{"compound": "polar orthorhombic (Pca21) ZrO2 with Ca on 3.12% of the cation sites and Nb on 6.25% of the cation sites", "system": "stress-free, one quasi-random Zr29Nb2CaO64 cell, uniform polarization reversal with the polar and spacer layers swapping roles", "method": "HSE06 on r2SCAN+rVV10 geometries", "remark": "the band's highest image may be no saddle; another path to the same state is lower", "calculated electronic band gap (at the transition state) [eV]": 5.19}